Computed values

MnFe3B4 (Pc)
functional: DFT (r2SCAN)
remark: doubtful: it includes the strain energy of another functional's geometry
enthalpy of mixing ΔH_mix from the I41/amd end members MnB and FeB: -18.34 meV per atom